Zr2PdGa3 (P63/mmc, #194)
functional: DFT-r2SCAN
ΔE_f: -0.69 eV/atom

Cs2LaPuO6 (Fm-3m)
functional: DFT-r2SCAN
ΔE_f: -2.66 eV/atom

Sr8P5Se (I-4)
functional: r²SCAN+rVV10
ΔE_f: -1.43 eV/atom

KTl3F6 (P21/c)
functional: DFT-r2SCAN
ΔE_f: -2.21 eV/atom

La7MnCl12 (R-3, #148)
functional: r²SCAN+rVV10
ΔE_f: -2.22 eV/atom

SnP (P-3m1, #164)
functional: r²SCAN+rVV10
ΔE_f: -0.01 eV/atom

Y2ScGe2 (P4/mbm, #127)
functional: DFT-r2SCAN
ΔE_f: -0.93 eV/atom

MgAgZn2 (Pmmn, #59)
functional: DFT-r2SCAN
ΔE_f: -0.10 eV/atom

ThRhH6 (R-3m, #166)
functional: DFT-r2SCAN
ΔE_f: -0.42 eV/atom

LaYNb (P4/nmm, #129)
functional: DFT-r2SCAN
ΔE_f: 0.12 eV/atom

Li3AgAt4 (I-42m)
functional: r²SCAN+rVV10
ΔE_f: -0.87 eV/atom

Ba4ZnTiTa2O12 (I41/amd, #141)
functional: DFT-r2SCAN
ΔE_f: -3.18 eV/atom

Pd2RhS2 (Ibam)
functional: DFT-r2SCAN
ΔE_f: -0.31 eV/atom

TiNbZn (Fmm2)
functional: DFT-r2SCAN
ΔE_f: -0.11 eV/atom

RbMnH3 (P63/mmc, #194)
functional: DFT-r2SCAN
ΔE_f: -0.17 eV/atom

NiTiTaO6 (P42nm, #102)
functional: r²SCAN+U
ΔE_f: -2.56 eV/atom

Co3PdSb12 (R-3, #148)
functional: DFT-r2SCAN
ΔE_f: -0.16 eV/atom

Hf4MoGe3 (I4/mcm, #140)
functional: DFT-r2SCAN
ΔE_f: -0.64 eV/atom

cubic Yb4As3
functional: DFT-r2SCAN
ΔE_f: -1.51 eV/atom

TlRa2LaCu2O7 (Pmm2, #25)
functional: DFT-r2SCAN
ΔE_f: -1.97 eV/atom

Ba2Ag3P4 (Ibam)
functional: DFT-r2SCAN
ΔE_f: -0.64 eV/atom

Ti4InGeN2 (P-6m2, #187)
functional: DFT-r2SCAN
ΔE_f: -1.25 eV/atom

Mg2Ir (I4/mmm, #139)
functional: DFT-r2SCAN
ΔE_f: -0.35 eV/atom

ZnCr2O6 (C2/m, #12)
functional: r²SCAN+U
ΔE_f: -1.71 eV/atom

Li3La2PaSe6 (C2/m, #12)
functional: r²SCAN+rVV10
ΔE_f: -1.78 eV/atom

Cs3RbCd2H8 (P-3m1)
functional: DFT-r2SCAN
ΔE_f: -0.23 eV/atom

ZrMo3B2C2 (Amm2, #38)
functional: DFT-r2SCAN
ΔE_f: -0.49 eV/atom

CsU2O4F5 (Cmcm)
functional: DFT-r2SCAN
ΔE_f: -3.48 eV/atom

FeNi4Ru (P-1, #2)
functional: DFT-r2SCAN
ΔE_f: 0.02 eV/atom

Ba2HoOsO6 (Fm-3m, #225)
functional: DFT-r2SCAN
ΔE_f: -2.80 eV/atom

HfNb15 (Pm-3m, #221)
functional: DFT-r2SCAN
ΔE_f: 0.02 eV/atom

Sr2Pt3CuGe4 (P-4m2, #115)
functional: DFT-r2SCAN
ΔE_f: -0.74 eV/atom